Computed values

Al2 Ga1 In1 P3 Sb1 [Amm2] by vdW-DF3-opt1 -> volume 23.6 Å3/atom